According to rev-vdW-DF2//r2SCAN+rVV10, the reaction O-H* + Hf(NO3)4 → O-Hf(NO3)3* + HNO3 at a full inhibitor layer of acetic acid (bound by AcOH + OH* → C2H3O2* + H2O; 6.7 per nm²), less one molecule per cell, on a-HfO2 slab with 6.7 surface OH per nm² (surface cell area 1.19 nm²) (remark: not checked against measurements; a surface atom is drawn up, over an unknown barrier; one patch of a glass that a learned potential made) has a ΔEr for forming the adsorbed products from the non-interacting reactants of -0.43 eV and an E(separated products) − E(separated reactants) of -0.12 eV.